DFT results

[HSE] SrCuTeF (P4/nmm): calculated smallest direct gap = 2.54 eV, calculated fundamental gap including spin–orbit effects = 2.33 eV